DFT results

formula, symmetry, functional, ρ_calc [g/cm3], energy relative to competing phases [meV atom⁻¹], E_coh per atom [eV/atom], density of states at the Fermi level [per eV per atom]
HfZr2O, #52, r²SCAN+rVV10, 8.87, 22, 6.89, 0.42
LaPO, #63, r2SCAN, 5.41, 17, 5.93, 0.17